DFT results

Q: What does DFT-PBEsol give for the step along [011] on the Al-ended (100) surface of Al1 Ru1 [Pm-3m, cubic] (unreconstructed, one layer high, from the vicinal (6 -1 1) surface with terraces 12.6 Å wide, lowest-energy edge termination in PBEsol at midway chemical potentials, whose least coordinated atom is Al with 6 neighbours, stoichiometric, mean over the Al atoms with 9 neighbours within 3.09 Å)?
A: The displacement u⊥ from the bulk lattice site (normal to the vicinal plane, positive outwards) is -0.17 Å and the mean bond strain with respect to the bulk crystal is -2.2 %.